Simulation summary

According to ωB97M-V/SMD//B3LYP-D4, the intermediate of aqueous H2SO5-mediated Si–Si bond oxidation in SiH(SiH3)(OH)-SiH3, a cluster model of Si (3 further explicit waters, etchant at 1 mol/L, its parts already together, multistep oxidation; at this point: adduct) has a Wiberg bond index of the Si–Si bond to the leaving group of 0.96, an IAO net charge q(Si) of the central atom of 0.61 e and a leaving-silicon IAO charge of 0.40 e.
According to ωB97M-V/SMD//B3LYP-D4, the intermediate in the aqueous cleavage of the Si-Si bond of SiH2(SiH3)-SiH3 (a cluster model of silicon) by HF (1 further explicit water, etchant at 1 mol/L, associative path; at this point: adduct) (remark: a structure keeps a stray imaginary mode) has a Wiberg bond index of the Si–Si bond to the leaving group of 0.81, an IAO net charge q(Si) of the central atom of 0.59 e, a leaving-silicon IAO charge of 0.19 e and a Si-F WBO (newly formed bond) of 0.33.
According to ωB97M-V/SMD//B3LYP-D4, the first transition state in the aqueous cleavage of the Si-Si bond of Si(OH)3-Si(GeH3)3 (a cluster model of SiGe) by water (3 further explicit waters, in pure water, direct path with no adduct; at this point: Si-O forms, Si-Si breaks and H transfer) has a Wiberg bond index of the Si–Si bond to the leaving group of 0.39, an IAO net charge q(Si) of the central atom of 1.79 e, a leaving-silicon IAO charge of -0.33 e and a Wiberg bond index of the forming Si–O bond of 0.53.
According to ωB97M-V/SMD//B3LYP-D4, the first transition state in the aqueous cleavage of the Si-Si bond of SiF3-SiH2CH3 (a cluster model of carbon-doped silicon) by water (3 further explicit waters, in pure water, associative path; at this point: Si-O forms) has a Wiberg bond index of the Si–Si bond to the leaving group of 0.91, an IAO net charge q(Si) of the central atom of 1.62 e, a leaving-silicon IAO charge of 0.57 e and a Wiberg bond index of the forming Si–O bond of 0.23.
According to ωB97M-V/SMD//B3LYP-D4, the first transition state in the aqueous cleavage of the Si-Si bond of SiH3-SiH3 (a cluster model of silicon) by OH⁻ (6 further explicit waters, etchant at 1 mol/L, associative path; at this point: Si-O forms and H transfer) has a Wiberg bond index of the Si–Si bond to the leaving group of 0.99, an IAO net charge q(Si) of the central atom of 0.45 e, a leaving-silicon IAO charge of 0.36 e and a Wiberg bond index of the forming Si–O bond of 0.18.
At the ωB97M-V/SMD//B3LYP-D4 level, the second transition state in the aqueous cleavage of the Si-Si bond of Si(OH)F-Si on an edge of a ten-atom cage cut from silicon and capped with H, as on a (100) face (a cluster model of silicon) by NH2O⁻ (3 further explicit waters, etchant at 1 mol/L, associative path; at this point: Si-Si breaks) shows a Wiberg bond index of the Si–Si bond to the leaving group of 0.33, an IAO net charge q(Si) of the central atom of 1.48 e and a leaving-silicon IAO charge of -0.33 e.
According to ωB97M-V/SMD//B3LYP-D4, the intermediate in the aqueous oxidation of the Si-Si bond of SiH(SiH3)F-SiH3 (a cluster model of silicon) by peracetic acid with HF (3 further explicit waters, etchant at 1 mol/L, its parts already together, multistep oxidation; at this point: adduct) has a Wiberg bond index of the Si–Si bond to the leaving group of 0.96, an IAO net charge q(Si) of the central atom of 0.74 e, a leaving-silicon IAO charge of 0.34 e and a Si-O WBO (newly formed bond) of 0.34.
At the ωB97M-V/SMD//B3LYP-D4 level, transition state 3 for the HF2⁻-mediated scission of the Si–Si bond in SiH(SiH3)2–SiH3 (model cluster for Si) in water (6 further explicit waters, etchant at 1 mol/L, associative path; at this point: 2 H transfers) shows a Wiberg bond index of the Si–Si bond to the leaving group of 0.04, an IAO net charge q(Si) of the central atom of 0.68 e and a leaving-silicon IAO charge of -0.02 e.